Calculated properties

Compound; Case; Method; Remark; Result
Au_Si–H complex near the interface of HfO2/SiO2 on Si0.75Ge0.25(001) strained to Si; interface 1 (upper (001) face of Si0.75Ge0.25 under SiO2), 3.0 Å into Si0.75Ge0.25; HISS; "one site in one model; one charge is only metastable; not checked against measurements"; "thermodynamic charge transition level ε(+1/0) referenced to the Si0.75Ge0.25 valence band maximum -0.20 eV; thermodynamic charge transition level ε(-1/-2) referenced to the Si0.75Ge0.25 valence band maximum 1.25 eV"
SiO2 on Si0.75Ge0.25(001) strained to Si; Si dangling bond (backed by two Si and one Ge, a centre of the Pb family) with added S near the interface, 0.9 Å into the Si0.75Ge0.25 from interface 1; HISS; "one site in one model; a lower structure may be missing; the same calculation in HSE06 missed its lab check"; thermodynamic charge transition level ε(0/-1) referenced to the Si0.75Ge0.25 valence band maximum 0.32 eV
Co on Si's site near the interface of pseudomorphic Si0.75Ge0.25 on Si(001); 2.1 Å into the Si0.75Ge0.25 from interface 1, at a site bonded to 4 Si; DFT-r2SCAN; "one site in one model; one charge is only metastable; not converged with the cell's size"; thermodynamic charge transition level ε(+1/0) referenced to the Si0.75Ge0.25 valence band maximum -0.08 eV